Calculated properties

When TiWN2 (P-6m2) (ordered, space group P-6m2, 25% unlike pairs) is calculated with LDA, the average DOS within approximately ±0.4 eV of the Fermi level is 0.248 states/eV per atom. When Hf2ZrCN2 (C2/m) (Immm-ordered) is calculated with PBE, the average DOS within approximately ±0.4 eV of the Fermi level is 0.270 states/eV per atom and the ΔE relative to the C2 configuration is 1.145 meV atom⁻¹.